Calculated properties

With hybrid DFT (HSE06), we obtain for CuGa$_{4}$AlTe$_{8}$ (P$\bar{4}$2m, no. 111) (uniaxial [001] strain of +3%) a lattice constant a of 5.905 Å, a lattice constant c of 12.40 Å, a density of 5.338 g/cm³, a mean distance to the nearest neighbour of 2.623 Å, a shortest distance from Al to its first shell of neighbours of 2.647 Å and a longest distance from Al to its first shell of neighbours of 2.647 Å.

Calculations on Cu$_{2}$HfS$_{2}$Se (C2/m, no. 12) with DFT-PBEsol yield a lattice constant a of 18.59 Å, a lattice constant b of 3.746 Å, a lattice constant c of 6.694 Å, a density of 6.448 g/cm³, a mean distance to the nearest neighbour of 2.327 Å and a β of the conventional cell of 97.43 °.

Calculations on Pt3Ni (P4/mmm) with DFT-PBEsol yield a lattice constant a of 2.728 Å, a lattice constant c of 7.502 Å, a density of 19.15 g/cm³, a mean distance to the nearest neighbour of 2.622 Å, a shortest distance from Pt to its first shell of neighbours of 2.586 Å and a longest distance from Pt to its first shell of neighbours of 2.799 Å.

With DFT (r2SCAN), we obtain for Nb$_{5}$Cr (Cmmm, no. 65) (+1% (001) biaxial strain) a lattice constant a of 4.753 Å, a lattice constant b of 13.46 Å, a lattice constant c of 3.202 Å, a density of 8.375 g/cm³, a mean distance to the nearest neighbour of 2.688 Å and a shortest distance from Nb to its first shell of neighbours of 2.633 Å.

With hybrid DFT (HSE06), we obtain for BaSrRhH$_{5}$ (Imm2, no. 44) (uniaxial [100] strain of -2.4%) a lattice constant a of 5.247 Å, a lattice constant b of 5.659 Å, a lattice constant c of 7.975 Å, a density of 4.668 g/cm³, a mean distance to the nearest neighbour of 1.948 Å and a shortest distance from Rh to its first shell of neighbours of 1.677 Å.

With DFT-PBEsol, we obtain for NaTlO (Pmmn, no. 59) a lattice constant a of 3.436 Å, a lattice constant b of 4.572 Å, a lattice constant c of 7.429 Å, a density of 6.925 g/cm³ and a mean distance to the nearest neighbour of 2.356 Å.

With DFT (r2SCAN), we obtain for calcite-type indium borate (R$\bar{3}$c, no. 167) (uniaxial [1$\bar{1}$00] strain of +2%) a lattice constant a of 4.916 Å, a lattice constant c of 15.39 Å, a density of 5.443 g/cm³, a mean distance to the nearest neighbour of 1.538 Å, a shortest distance from In to its first shell of neighbours of 2.166 Å and a longest distance from In to its first shell of neighbours of 2.194 Å. Measurements on unstrained InBO3 (G0_1 (calcite type), R-3c) find a = 4.78, c = 15.49 Å.

Calculations on La$_{2}$BiTe (Cmme, no. 67) with DFT (r2SCAN) yield a lattice constant a of 9.310 Å, a lattice constant b of 13.16 Å, a lattice constant c of 9.298 Å, a density of 7.162 g/cm³, a mean distance to the nearest neighbour of 3.283 Å and a shortest distance from Te to its first shell of neighbours of 3.283 Å.

With DFT (r2SCAN), we obtain for Mo2WCo5Ni4 (Pmm2) (at 6 GPa) a lattice constant a of 3.513 Å, a lattice constant b of 3.619 Å, a lattice constant c of 10.56 Å, a density of 11.19 g/cm³, a mean distance to the nearest neighbour of 2.472 Å and a shortest distance from Ni to its first shell of neighbours of 2.472 Å.

Calculations on In$_{3}$Al$_{2}$Sb$_{3}$As$_{2}$ (Cm, no. 8) (-1% (001) biaxial strain) with hybrid DFT (HSE06) yield a lattice constant a of 14.41 Å, a lattice constant b of 4.342 Å, a lattice constant c of 10.70 Å, a density of 5.164 g/cm³, a mean distance to the nearest neighbour of 2.578 Å and a shortest distance from In to its first shell of neighbours of 2.633 Å.

With hybrid DFT (HSE06), we obtain for GaInPAs (Pmm2) (at 1 GPa) a lattice constant a of 4.043 Å, a lattice constant b of 4.067 Å, a lattice constant c of 5.790 Å, a density of 5.065 g/cm³, a mean distance to the nearest neighbour of 2.446 Å and a shortest distance from P to its first shell of neighbours of 2.399 Å.

With r2SCAN+D3(BJ), we obtain for HfSnPtS$_{6}$ (P3m1, no. 156) a lattice constant a of 3.603 Å, a lattice constant c of 17.01 Å, a density of 5.944 g/cm³ and a mean distance to the nearest neighbour of 2.495 Å.